DFT results

Task: estimate the rev-vdW-DF2//r2SCAN+rVV10 result for SiI4 adsorbed on hydroxylated α-Al2O3(0001), with 15.3 bridging OH per nm² (coverage 0.73 per nm², intact) (remark: not checked against measurements).
Answer: adsorption energy E_ads (negative = exothermic) -0.56 eV

Q: What does RPA@PBEsol//r2SCAN+rVV10 give for AlCl₃ on clean Cu(100) (undissociated, 0.99 molecules/nm²) (remark: not checked against measurements; counts from the monomer, though the vapour can be largely dimers)?
A: The adsorption energy E_ads (negative = exothermic) is -1.26 eV.

Q: What does r2SCAN+rVV10 give for benzotriazole adsorbed on amorphous SiO2 with 4.1 OH per nm² (undissociated, 0.69 molecules/nm²) (remark: this method missed its lab check; one small patch, and a learned potential made the glass; the surface is metastable, as it has a lower form)?
A: The adsorption energy E_ads (negative = exothermic) is -1.44 eV.

Q: What does HSE06-D3//r2SCAN+rVV10 give for ZrCp(NMe2)3 adsorbed on bare Si(100), with buckled dimers (p(2×2)) (undissociated, 0.85 molecules/nm²) (remark: the same calculation in r2SCAN+rVV10 missed its lab check; partly dissociated, with a bond stretched by over 18%)?
A: The adsorption energy E_ads (negative = exothermic) is -3.79 eV.